Compound	System	Functional	Remark	Chain tilt angle from the surface normal [deg]
bare Cu(100)	ordered monolayer of the carboxylic acid C13H26O2 (R-COOH → RCOO* + ½ H2, R = dodecyl), 3.94 molecules per nm², 1 per cell	rev-vdW-DF2	this kind of calculation missed its lab check; such tilts were far too large	48
clean W(110) single-crystal surface	ordered monolayer of the sulfonic acid C10H5F17O3S (R-SO3H → RSO3* + ½ H2, R = 1H,1H,2H,2H-perfluorodecyl), 2.36 molecules/nm², 1 per cell	rev-vdW-DF2	this kind of calculation missed its lab check; such tilts were far too large	57
clean Mo(110) single-crystal surface	ordered monolayer of the alcohol C12H26O (R-OH → RO* + ½ H2, R = dodecyl), 3.58 molecules/nm², 1 per cell	rev-vdW-DF2	this kind of calculation missed its lab check; such tilts were far too large	51
clean (-111) surface of monoclinic HfO$_2$	ordered monolayer of the carboxylic acid C12H22O2 (R-COOH → RCOO* + H*, R = undec-10-enyl, H* on a surface anion), 2.29 molecules/nm², 1 per cell	rev-vdW-DF2	this kind of calculation missed its lab check; such tilts were far too large	68